Computed values

Formula  Symmetry  Functional  Result
Pt7Rh2La3  R-3m  r2SCAN  bulk modulus 169 GPa
PuPaRbO6  Imma  r2SCAN  net magnetic moment 0.00 μB per atom
GaPtLa  Pnma  r2SCAN  elastic constant (C44) 40.0 GPa; elastic constant (C55) 19.5 GPa; elastic constant (C66) 24.9 GPa
Ba2Ni2US5  C2/m  r2SCAN  net magnetic moment 0.00 μB per atom